Formula & Case & Method & Remark & Sn character at the bottom of the conduction band [%] & CBM spin splitting (minority − majority) [eV] \\
\hline
Sn-doped AlAs (F-43m, 3.4×10²⁰ cm⁻³, 1.56% of Al sites substituted) & periodically doped with neutral impurities, r2SCAN cell parameters from before doping, excluding SOC & TASK on r2SCAN geometries & not checked against measurements; dopant states pin the Fermi level, so the carrier count is an estimate & 2.6 & 0.014 \\
P-4m2 InAlP₂ with 6.8×10²⁰ Sn atoms/cm³ occupying 6.25% of the In positions & ordered alloy supercell, periodic charge-neutral doping, pristine r2SCAN lattice constants, SOC not included & LAK on r2SCAN geometries & not checked against measurements; its carriers are neither clearly free nor bound & 6.3 & 0.028 \\